formula, symmetry, method, remark, result, experimental value
YZnSn, P63/mmc, r2SCAN+rVV10, -, shear modulus of elasticity 51 GPa; tensile modulus 124 GPa, -
NbS2Br2, C2/m, r2SCAN+rVV10, -, formation energy -1.0 eV per atom, -
1T-NbSe2, P-3m1, r2SCAN+rVV10, -, mass density 6.30 g/cm^3; E_hull (compound itself excluded from the hull) 47 meV atom⁻¹; atomisation energy per atom 5.02 eV per atom; density of states at the Fermi energy 0.60 per eV per atom, NbSe2 (P63/mmc): density 6480 kg/m³
NiBiSe, P2_13, r2SCAN, -, mass density 9.57 g/cm^3; E_hull (compound itself excluded from the hull) 14 meV atom⁻¹; atomisation energy per atom 3.40 eV per atom; density of states at the Fermi energy 0.46 per eV per atom, -
HoTlTe2, R-3m, HSE06, 4f levels left out, calculated direct band gap 1.98 eV; calculated electronic band gap Eg with SOC included 0.85 eV, -
HoRa2AsO6, Fm-3m, r2SCAN, 4f moments left out, total magnetic moment per atom 0.0 μB/atom, -
titanium nitride (TiN), -, r2SCAN, -, "product of bulk resistivity and electron mean free path 6.0 10⁻¹⁶ Ω m²; resistivity–mean free path product along the most favorable axis 6.0 10⁻¹⁶ Ω m²; highest ρλ among the transport axes 6.0 10⁻¹⁶ Ω m²; signed spin polarisation of the current (majority +, minority −) 0.00 %", -
W4Ta3, I4/mmm, RPBE, −2.28 eV on another face, DFT (RPBE) adsorption energy for O* -2.02 eV, -